Calculated properties

1. monoclinic Y2H2SeS3 in Pm, no. 6, -0.75% strain applied along the [010] axis: HSE06+D3(BJ) lowest zone-center optical phonon frequency (negative if imaginary) 56.65 cm^-1
2. tetragonal BaHgAsH in P4/nmm, no. 129, -0.5% (001) biaxial strain: PET-MAD-S 1.6 (machine-learned potential) lowest zone-center optical phonon frequency (negative if imaginary) 38.66 cm^-1